Calculated properties

YCoAl4 in #51; r2SCAN; ε_1 at 633 nm -0.65; dielectric loss factor ε″ at 633 nm wavelength 27
YSc3Pd2 in #26; r2SCAN; ε_1 at 633 nm -3.0; dielectric loss factor ε″ at 633 nm wavelength 15
CaPt2Al4 in #62; r2SCAN; ε_1 at 633 nm -13; dielectric loss factor ε″ at 633 nm wavelength 12
PdAuAl in #189; r2SCAN; ε_1 at 633 nm -6.7; dielectric loss factor ε″ at 633 nm wavelength 28